polar orthorhombic (Pca21) HfO2, (111) film at +2% biaxial strain, uniform polarization reversal with oxygen crossing the cation planes, through Pbcm; DFT (r2SCAN) (remark: not checked against measurements); switching barrier 197.7 meV per formula unit; spontaneous polarization (half the charge switched along c) 73.1 μC/cm²
AlH$_{2}$I surface species on an Al$_{3}$Ti(110) slab with aluminum termination; detailed balance with unit sticking on rev-vdW-DF2 (remark: this method missed its lab check on binding energies); log10 of the desorption rate constant in s⁻¹ (200 °C) -3.8; log10 of the desorption rate constant in s⁻¹ (300 °C) -0.2; log10 of the desorption rate constant in s⁻¹ (400 °C) 2.4
OH adsorbed on Ir(111) already carrying 7.8 CH adsorbates per square nanometre, 1.03 nm² surface supercell; rev-vdW-DF2; net Bader charge on the adsorbate -0.44 e; work function change on adsorption 0.12 eV; highest harmonic wavenumber of the adsorbate 3623 cm-1
Rh (Fm$\bar{3}$m, #225), unsupported 1.21-nm-thick nanosheet with (110) faces, made, 9-layer slab at 300 K, current in the [1$\bar{1}$0] direction; DFT (r2SCAN) (remark: not checked against measurements; magnetic here, unlike the bulk, perhaps spuriously; functionals differ widely on its moments); ballistic conductance per width 26.1 G₀/nm; ballistic conductance per cross-sectional area 1.67 ×10¹⁵ S/m²; ratio to the bulk's ballistic conductance per area 0.721; ratio to the bulk's conductivity (at the same constant relaxation time) 0.595; share of the ballistic conductance in the majority spin channel 57 %
gas-phase reaction Se(SMe)2 → Se(SMe) + SMe; a collision-limit estimate on r2SCAN-D4//PBE0-D3(BJ) (remark: not checked against measurements); log10 of an upper bound on the high-pressure rate constant in s⁻¹ (200 °C) -3.1; log10 of an upper bound on the high-pressure rate constant in s⁻¹ (300 °C) 0.7; log10 of an upper bound on the high-pressure rate constant in s⁻¹ (400 °C) 3.4
the gas-phase dissociative ionization e⁻ + InBr3(SMe2) → InBr2(SMe2)⁺ + Br + 2 e⁻; B2GP-PLYP-D3(BJ)//ωB97X-D3(BJ) (remark: not checked against measurements); thermochemical threshold energy at 0 K 10.06 eV
hydroxylated (101) face of α-cristobalite SiO$_{2}$ with 4.9 OH nm⁻² present as single silanols, band of the O-H stretch of OH bonded to Si (the higher in wavenumber of 2 such; one mode per cell) at the reacting site after the step O-H* + SiH2I2 → O-SiH2I* + HI, 1.6 nm² supercell; r2SCAN+rVV10 (remark: such values missed their lab check in r2SCAN+rVV10; the product may have lower forms); harmonic wavenumber 3839 cm-1; anharmonic wavenumber (Morse estimate) 3654 cm-1; harmonic wavenumber with D in place of H 2796 cm-1
gas-phase dissociation Cu(acac)(CO) → Cu(acac) + CO, acac: acetylacetonato; r2SCAN-D4//ωB97X-D3(BJ) (remark: not checked against measurements); bond dissociation energy at 0 K 2.07 eV
isolated system of one neutral silicon atom and one neutral calcium atom, lowest state found, E(AB) − E(A) − E(B); scalar-relativistic MP2 (remark: not checked against measurements); interaction energy (1 Å apart) 80.91 eV; interaction energy (1.1 Å apart) 52.41 eV; interaction energy (1.2 Å apart) 34.20 eV; interaction energy (1.3 Å apart) 22.67 eV; interaction energy (1.4 Å apart) 15.34 eV; interaction energy (1.5 Å apart) 10.61 eV
RhSi (Pnma, #62), monocrystalline with (111) top facet, current flow in the plane of that facet and normal to [1$\bar{1}$0], zero surface specularity; r2SCAN + a Boltzmann size-effect model (remark: not checked against measurements; its bulk resistivity comes from a calculation that missed its lab check); thin-film resistivity at 295 K (5 nm thick) 109 μΩ cm; thin-film resistivity at 295 K (10 nm thick) 88.8 μΩ cm; thin-film resistivity at 295 K (20 nm thick) 78.8 μΩ cm
amorphous Si$_{3}$N$_{4}$ film surface with NH$_{2}$ and NH site densities of 4.3 and 4.3 nm⁻², respectively, reaction N-H* + Ru(EtCp)2 → N-Ru(EtCp)* + EtCpH (Ru(EtCp)2 = bis(ethylcyclopentadienyl)ruthenium) at a full inhibitor layer of acetic acid (bound by AcOH + NH2* → C2H3O2* + NH3; 4.3 per nm²), 1.16 nm² surface unit cell; rev-vdW-DF2//r2SCAN+rVV10 (remark: not checked against measurements; a spectator ligand has slipped on or left its metal; its edge-sharing tetrahedra may be unusually reactive; one patch of a glass that a learned potential made; the slab has a lower form); transition-state energy (relative to the separated reactants) 2.29 eV; activation barrier (from the adsorbed state) 2.97 eV; shift of the transition-state energy by the inhibitor (inhibited less uninhibited surface, each at its best site) 0.67 eV
wurtzite Al0.75Sc0.25N with Ga on 16.7% of the cation sites, (0001) film at 0% biaxial strain, one quasi-random Al28Sc12Ga8N48 cell, lowest unconstrained path found for polarization reversal in 48 formula units; DFT (LDA) (remark: not checked against measurements); switching barrier 81.3 meV per formula unit
amorphous InGaO_x (In/Ga = 1/1), O atom (bonded to 3 In at 2.04 to 2.18 Å), sample 2, generated by quenching, no defect introduced; DFT (r2SCAN) (remark: such values missed their lab check; a learned potential made the glass; the sign means little, as η is near 1); quadrupole coupling C_Q of ¹⁷O 5.28 MHz; field-gradient asymmetry η 0.95
2nd TS of Ga-P scission in GaP wet etching (etchant HF, water solvent, cluster model GaCl$_{2}$(H$_{2}$O)-PH$_{2}$), 3 further explicit waters, etchant at 1 mol/L, a path on which the metal first binds the new group; at this point: H transfer; B3LYP-D4/C-PCM; Ga-P distance (bond to the leaving group) 2.352 Å; magnitude of the imaginary frequency 964 cm-1
amorphous InGaZnO_x (In/Ga/Zn molar ratio 5/1/3), O atom (bonded to 1 In and 3 Zn at 1.96 to 2.24 Å), sample 3, generated by quenching, no defect introduced; r2SCAN with semicore states (remark: such values missed their lab check; a learned potential made the glass); quadrupole coupling C_Q of ¹⁷O 3.27 MHz
the gas-phase reaction Ir(cod)Cp → Ir(cyclo[CH2CH2CHCHCH2CHCHCH])Cp + H, cod: 1,5-cyclooctadiene; a collision-limit estimate on PBE0-D3(BJ) with Lindemann falloff (remark: not checked against measurements); log10 of an upper bound on the rate constant in s⁻¹ (300 °C, in 100 Pa of N2) -16.1